First-principles data

compound & space group & theory & remark & net magnetization [Bohr magnetons per atom] \\
\hline
ordered Ge0.25Si0.75 & I-42d, no. 122 & DFT-r2SCAN & - & 0.00 \\
Ba3Br4Cl4 & C2/m, no. 12 & r2SCAN+rVV10 & - & 0.00 \\
Nd3ThN4 & Pm-3m, no. 221 & r2SCAN+rVV10 & 4f moments left out & 0.00 \\
MoMnPt2 & P4/mmm, no. 123 & DFT-r2SCAN & - & 0.00 \\
Hg3O2Cl2 & P21/c, no. 14 & r2SCAN+rVV10 & - & 0.00 \\
Li2Pt3B & P4332, no. 212 & DFT-r2SCAN & - & 0.00 \\
ordered NaCd0.5Zn0.5F3 & R3, no. 146 & DFT (LDA) & - & 0.00 \\
HfZrSbI2 & P3m1 & r2SCAN+rVV10 & - & 0.00 \\
CaY2C6 & I4/mmm, no. 139 & DFT-PBEsol & - & 0.00 \\
NaIn3 & Pm-3m & DFT-PBE & - & 0.00 \\
CdZnOF2 & C2, no. 5 & rev-vdW-DF2 & - & 0.00 \\
CaRhAs & P213, no. 198 & DFT-PBE & - & 0.00 \\
Tl4GeO4 & I-4 & DFT-r2SCAN & - & 0.00 \\
BaSrTi2N4 & P4mm & DFT-r2SCAN & - & 0.00 \\
MgNb2O4 & Imm2 & DFT-r2SCAN & - & 0.00 \\
Os2B3 & P63/mmc, no. 194 & r2SCAN+rVV10 & - & 0.00 \\
PtP2H2 & P-3m1, no. 164 & r2SCAN+rVV10 & - & 0.00 \\
β-K2CO3 & C2/c & DFT-HSE06 & - & 0.00 \\
He2MgNiF6 & R-3, no. 148 & r2SCAN+U & - & 0.00 \\
Li3Pt2H3 & I4/mmm, no. 139 & DFT-r2SCAN & - & 0.00 \\
YAgS2 & I41/amd, no. 141 & DFT-HSE06 & - & 0.00 \\
demicheleite-(I) (BiSI) & - & r2SCAN+rVV10 & - & 0.00 \\
MoO3·H2O & Cmc21, no. 36 & r2SCAN+rVV10 & - & 0.00 \\
LiInBr2 & I-42d, no. 122 & DFT-r2SCAN & - & 0.00 \\
Ba3In2O5Cl2 & I4/mmm & DFT-r2SCAN & - & 0.00 \\
columbite-type MgNb2O6 & - & r2SCAN+rVV10 & - & 0.00 \\
CsHgBi & P63/mmc, no. 194 & r2SCAN+rVV10 & - & 0.00 \\
RbLi2FeF6 & R-3, no. 148 & r2SCAN+U & - & 0.00 \\
YAc2ScO6 & R3, no. 146 & DFT-r2SCAN & - & 0.00 \\
Bi2Te2S & R3m, no. 160 & HSE06+D3 & - & 0.00 \\
FeGaO2(OH)2 & Pm, no. 6 & r2SCAN+rVV10 & - & 0.00 \\
Y3GaC & Pm-3m, no. 221 & r2SCAN+rVV10 & - & 0.00 \\